Calculated properties

* Mo6RuNi in Pm-3: MACE-MPA-0 (machine-learned potential) energy of formation 0.04 eV per atom
* ZrTiTa2Mo6 in Amm2, -1% biaxial strain in the (001) plane: r²SCAN density of states within about 0.2 eV of the Fermi level 0.813 states/eV per atom, energy relative to the unstrained cell 3.257 meV/atom, mean in-plane stress, positive in tension -3.160 GPa
* Ba1 Ir2 Sn2 in I4/mmm: r2SCAN+rVV10 volume 23.6 Å³ per atom
* Ag1 Ca1 In1 Zn1 in F-43m, using the CaAuAgIn cell parameters: r²SCAN theoretical band gap 0.00 eV
* NaHf2N3 in P-3m1: GGA-PBEsol energy of formation -1.60 eV per atom
* As1 B6 P2 Sb3 in P3m1: MS1 energy of formation 0.14 eV per atom
* Cd1 Mg2 Se2 Te1 in P21: GGA-PBEsol longitudinal speed of sound in a polycrystal 3.824 km/s, transverse speed of sound in a polycrystal 1.773 km/s, elastic Debye temperature 193.7 K
* Hg2Cu3 in C2/m: HSE energy of formation 0.07 eV per atom